First-principles data

With rev-vdW-DF2, we obtain for atomic Rh adsorbed on Rh(111) precovered with 9.9 AlCl per nm² (1.01 nm² cell) a shortest adsorbate-surface Rh-Rh bond length of 2.60 Å.